Computed values

## AlN (#186), ordered alloy with magnesium at a site fraction x = 1/8 on the aluminum sublattice, wurtzite phase, neutral Al7MgN8 cell with P3m1 symmetry, sheared on the (10-10) plane in the [-12-10] direction, all other stresses relaxed to zero
r2SCAN results
total magnetization per 16-atom cell under 17.5% shear strain: 0.98 μB
total magnetization per 16-atom cell under 21% shear strain: 0.96 μB
total magnetization per 16-atom cell under 22.8% shear strain: 0.95 μB
total magnetization per 16-atom cell under 24.5% shear strain: 0.94 μB